First-principles data

Task: estimate the r²SCAN result for an In atom (bonded to 5 O; 3.46 Å from the defect) at interstitial H (charge -1; as a hydroxyl; nearest metals Zn at 2.6 Å, Zn at 2.7 Å, In at 2.7 Å, Ga at 3.1 Å and Ga at 3.3 Å) in amorphous InGaZnO4 (remark: not checked against measurements; a learned potential made the glass; metals trap two of the electrons, and in HSE06 such forms are almost never as stable as charge +1; includes a lasting rearrangement of the glass; without the cell's charged background, about 0.2 eV higher per unit of positive charge; with the core hole its sign may differ).
Answer: initial-state chemical shift of the In 1s binding energy from its mean in the defect-free film 0.36 eV and In 1s binding energy shift in the initial-state approximation, relative to the same atom without the defect 0.13 eV

Q: What does rev-vdW-DF2 give for the reaction of adsorbed Co(CH<sub>2</sub>CHCH<sub>2</sub>) with adsorbed H to give adsorbed Co and adsorbed CH<sub>3</sub>CHCH<sub>2</sub> on Al/Co-terminated CoAl(110) (remark: this method puts whole depositions too far uphill; the program warned about an electronic state)?
A: The reaction energy E<sub>rxn</sub>, non-interacting separate adsorbates is 0.18 eV.

Task: estimate the rev-vdW-DF2//r2SCAN+rVV10 result for the reaction O-H* + AlMe2(OiPr) → O-AlMe(OiPr)* + CH4 (AlMe2(OiPr) = isopropoxodimethylaluminium) at a full inhibitor layer of bis(dimethylamino)dimethylsilane (bound by SiMe2(NMe2)2 + H* → SiC4H12N* + C2H7N; 1.8 per nm²), less one molecule per cell, on a-Al<sub>2</sub>O<sub>3</sub> slab with 7.2 surface OH per nm² (supercell area of 1.11 nm²) (remark: not checked against measurements; one patch of a glass that a learned potential made; the slab has a lower form).
Answer: transition-state energy referenced to the reactants at infinite separation -1.63 eV, activation energy E<sub>a</sub> referenced to the adsorbed state 0.57 eV, increase in TS energy caused by the inhibitor, relative to the uninhibited surface, each at its best site -0.03 eV, reaction energy to the adsorbed products, relative to the separated reactants -3.23 eV and reaction energy to the fully separated products, referenced to the separated reactants -3.05 eV

Task: estimate the r2SCAN+rVV10 result for one H2O molecule in organosilica glass (SiCOH) with Si:CH3 = 3:1 (model composition Si<sub>30</sub>C<sub>10</sub>O<sub>55</sub>H<sub>30</sub>) (static structure, most stable location in one simulation box, center-to-nearest-atom distance in undisturbed glass: 2.59 Å, shortest contact: H···O 2.01 Å) (remark: the glass is a bond-switching model).
Answer: 7th highest harmonic vibrational wavenumber of the guest in the rigid glass 130 cm-1, 8th highest harmonic vibrational wavenumber of the guest in the rigid glass 110 cm-1 and 9th highest harmonic vibrational wavenumber of the guest in the rigid glass 50 cm-1

Q: What does r²SCAN give for C on O's site in a stack of amorphous HfO<sub>2</sub> between W(110) electrodes with 6.2 more O per nm² (N = 8.8×10¹³ cm⁻², 1.0 Å from the electrode's outermost plane at interface 1, site with 1 Hf and 2 W bonds) (remark: one site in one model)?
A: The number of electrons transferred from the defect to the electrode (Bader) is -0.46, the nearest-neighbour distance of the C atom (C–W) is 2.02 Å and the charge state of the C atom by Bader charge partitioning is -1.61 e.

Q: What does binary-encounter-Bethe (BEB) theory on Hartree-Fock orbitals with an ωB97M-V threshold give for gaseous Si(SiMe3)F2 (name: difluoro(trimethylsilyl)silicon) (remark: not checked against measurements)?
A: The total electron impact ionisation cross-section at 50 eV is 14.7 Å², the total electron impact ionisation cross-section at 70 eV is 15.8 Å², the total electron impact ionisation cross-section at 100 eV is 15.6 Å², the total electron impact ionisation cross-section at 200 eV is 12.6 Å², the total electron impact ionisation cross-section at 500 eV is 7.50 Å² and the total electron impact ionisation cross-section at 1000 eV is 4.58 Å².

Q: What does r2SCAN + Boltzmann transport with a constant mean free path give for the cadmium molybdenum sulfide CdMo<sub>6</sub>S<sub>8</sub> [#148] (r2SCAN-optimized geometry) (remark: this method missed its lab check; the bands' parts of the mean Hall coefficient nearly cancel, so unequal scattering could change even its sign)?
A: The weak-field ordinary Hall coefficient at 295 K with the magnetic field along the a axis is 1.79 ×10⁻¹⁰ m³/C, the ordinary Hall coefficient R<sub>0</sub> in the low-field limit (T = 295 K, H ∥ c, negative for electrons) is -5.41 ×10⁻¹⁰ m³/C and the low-field ordinary Hall constant at 295 K, averaged over field directions (positive if hole-like) is -0.608 ×10⁻¹⁰ m³/C.

Task: estimate the LC-ωPBE-D3(BJ)/SMD//B3LYP-D4 result for the aqueous cleavage of the Si-Si bond of SiH-Si at a corner of a ten-atom cage cut from silicon and capped with H, as on a (111) face (a cluster model of silicon) by water (microsolvated by 3 additional waters, in pure water, associative channel) (remark: this method missed its lab check).
Answer: Gibbs energy change ΔG for forming the prereaction complex from the separated reactants at 25 °C 19.9 kJ mol⁻¹, Gibbs free energy of the first intermediate (adduct) relative to the separated reactants at 25 °C 125.9 kJ mol⁻¹, ΔG‡ of TS2 (Si–Si scission, 25 °C) measured from the separated reactants 151.5 kJ mol⁻¹, Gibbs energy of the 2nd intermediate with respect to the infinitely separated reactants at 25 °C (bond ruptured, new group attached to the centre) 150.0 kJ mol⁻¹ and product-complex free energy at 25 °C, referenced to the free reactants -6.0 kJ mol⁻¹

Task: estimate the rev-vdW-DF2 result for the reaction Ru(cymene)(chd)* + O* → Ru(chd)* + cyclo[C(CH(CH3)2)CHCHC(CH3)(O)CHCH]* on Ru(10-15) (chd: 1,3-cyclohexadiene, cymene: p-cymene) (remark: the barrier may be far too high, as the path may not begin at the reactant's lowest pose).
Answer: length of the breaking Ru-C bond in the transition state 3.76 Å, carbon-oxygen distance in the activated complex (bond being formed) 1.91 Å, magnitude of the imaginary frequency at the transition state in the rigid-slab approximation 321 cm-1, net Bader charge of the adsorbate at the transition state -1.44 e and zero-point energy correction to the forward activation energy -0.07 eV

Task: estimate the r²SCAN result for B at the Σ7 symmetric tilt grain boundary of bcc W with boundary plane (321) and tilt axis [-111] (one solute per 0.94 nm² of boundary area) (remark: only its sign was checked against measurements).
Answer: Δ(2γ_int) per solute atom in the Rice-Wang model, solute in the as-cleaved position (negative = embrittling) 0.83 eV and change in ideal work of separation per area, solute remaining where cleavage leaves it 0.14 J/m2

Task: estimate the harmonic transition-state theory on r2SCAN+rVV10//rev-vdW-DF2 result for Mo(NH)(CO)<sub>3</sub>* → MoN(CO)<sub>3</sub>* + H* on the Mo/N-terminated β-Mo<sub>2</sub>N(001) surface (remark: the same calculation in rev-vdW-DF2 missed its lab check on barriers).
Answer: log10 of the forward rate constant in s⁻¹ at 200 °C -0.9, log10 of the forward rate constant in s⁻¹ at 300 °C 1.7, log10 of the forward rate constant in s⁻¹ at 400 °C 3.4 and log10 of the reverse rate coefficient in s⁻¹ per surface site at 300 °C, for unit coverages of the reacting species 3.0

Task: estimate the rev-vdW-DF2//r2SCAN+rVV10 result for the reaction O-H* + MoOCl4 → O-MoOCl3* + HCl on a-SiO<sub>2</sub> slab with 4.1 surface OH per nm² (supercell area of 1.45 nm²) (remark: r2SCAN+rVV10 missed its lab check on barriers; one patch of a glass that a learned potential made; the slab has a lower form).
Answer: activation energy E<sub>a</sub> referenced to the adsorbed state 0.49 eV and transition-state energy referenced to the reactants at infinite separation -0.28 eV

Q: What does r2SCAN with HSE06 band edges give for a zinc dopant on a silicon site (Zn<sub>Si</sub>) in 4H-carborundum [#186] (site 2b, first shell 4 × C at 1.89 Å on average, in the dopant's best-case growth limit, with Zn at 0 eV and Si at -0.59 eV versus their elemental reference phases) (remark: the defect may not keep this charge in a larger cell; not checked against measurements)?
A: The energy of formation for net charge +1 with the electron chemical potential at the VBM is 4.01 eV.

Q: What does binary-encounter-Bethe (BEB) theory on Hartree-Fock orbitals with an ωB97M-V threshold give for gaseous SiF4(py) (name: tetrafluoro(pyridine)silicon) (remark: not checked against measurements)?
A: The electron-impact ionization rate constant (Maxwellian EEDF, T<sub>e</sub> = 2 eV) is 1.4e-16 m³/s, the electron-impact ionization rate constant (Maxwellian EEDF, T<sub>e</sub> = 3 eV) is 1.4e-15 m³/s, the electron-impact ionization rate constant (Maxwellian EEDF, T<sub>e</sub> = 5 eV) is 1.2e-14 m³/s and the electron-impact ionization rate constant (Maxwellian EEDF, T<sub>e</sub> = 10 eV) is 7.9e-14 m³/s.

Q: What does r2SCAN-D4//rev-vdW-DF2 give for solid C8H22Cl2N2Si3 (SMILES C[Si](C)(C)N1CCN([Si](C)(C)C)[Si]1(Cl)Cl) (molecular crystal, space group Pbcn, 4 formula units per primitive cell) (remark: the same calculation in rev-vdW-DF2 missed its lab check on differences between like compounds)?
A: The electronic energy change on sublimation (no vibrational terms) is 96.4 kJ mol⁻¹, the estimated sublimation enthalpy ΔH<sub>sub</sub> at 298 K (static ΔE<sub>sub</sub> − 2RT) is 91.4 kJ mol⁻¹ and the static sublimation energy (D4 dispersion term only) is 65.3 kJ mol⁻¹.

Q: What does r2SCAN+rVV10 give for polar orthorhombic (Pca2_1) ZrO<sub>2</sub>, Y on 6.25% of cation sites, Ga on 6.25% of cation sites, compensating O vacancies on 3.12% of O sites (zero stress, one Zr<sub>28</sub>Y<sub>2</sub>Ga<sub>2</sub>O<sub>62</sub> special quasirandom structure (SQS)) (remark: linear only in small fields)?
A: The mean static relative permittivity at constant strain is 36.0, the ε<sub>11</sub>^S (static, a = long axis) is 20.8, the static dielectric tensor component ε<sub>22</sub> at constant strain is 27.4 and the static dielectric constant parallel to the polarization axis c at constant strain is 59.9.